DFT results

- saturated AlN(10-10) with one Al–OH bond per topmost Al and one N–H bond per topmost N, band of the bend of NH bonded to three Al (the higher in wavenumber of 2 such; one mode per cell) at the reacting site before the step O-H* + HfCl4 → O-HfCl3* + HCl, simulation cell of 0.9 nm²: PBEsol (remark: not checked against measurements; rough, from few k-points) infrared intensity (per cell, summed over both in-plane directions) 150 km/mol